DFT results

PBEsol on HSE06 geometries run on monoclinic HfO₂ (P2₁/c, monoclinic), oxygen–tin complex (Oᵢ–Sn_Hf), charge -1, spin 1/2, about C1 symmetry, nucleus: Hf with 8 O at 2.05 to 2.33 Å, 2.18 Å from the atom with the most spin (remark: this charge is never the stable one; the isotropic part lacks core polarization) finished: isotropic hyperfine coupling constant of ¹⁷⁷Hf = -16.1 MHz, ¹⁷⁷Hf anisotropic hyperfine parameter b (A∥ = a + 2b) = -0.51 MHz
HSE06 run on wurtzite AlN (P63mc), Hf on Al's site next to Ti on Al's site, charge -1, spin 3/2, about C1 symmetry, nucleus: Hf with 4 N at 2.02 to 2.15 Å, part of the defect, 2.75 Å from the atom with the most spin (remark: hardly checked against measurements for such a metal; the ground state is unsure; the orbital term is left out, and may be large; the isotropic part lacks core polarization) finished: isotropic hyperfine coupling constant of ¹⁷⁷Hf = 53.8 MHz, ¹⁷⁷Hf anisotropic hyperfine parameter b (A∥ = a + 2b) = 9.44 MHz
DD-PBE0 on HSE06 geometries run on ordered Hf₀.₅Zr₀.₅O₂ (Pc, monoclinic), silicon–scandium complex (Si_Hf–Sc_Hf), polar orthorhombic phase, Hf and Zr in alternate (001) planes, charge 0, spin 1/2, about C1 symmetry, nucleus: Hf with 7 O at 2.10 to 2.23 Å, 3.63 Å from the atom with the most spin (remark: a lower, rearranged state exists; the isotropic part lacks core polarization) finished: isotropic hyperfine coupling constant of ¹⁷⁷Hf = -7.51 MHz, ¹⁷⁷Hf anisotropic hyperfine parameter b (A∥ = a + 2b) = 0.26 MHz
DD-PBE0 on HSE06 geometries run on hafnon (HfSiO₄), vacancy–titanium complex (Vac_Si–Ti_Hf), charge -1, spin 1/2, about C2v symmetry, nucleus: Hf with 8 O at 2.10 to 2.26 Å, 4.78 Å from the atom with the most spin, mean of 2 alike (remark: the isotropic part lacks core polarization) finished: isotropic hyperfine coupling constant of ¹⁷⁷Hf = -0.72 MHz, ¹⁷⁷Hf anisotropic hyperfine parameter b (A∥ = a + 2b) = -0.04 MHz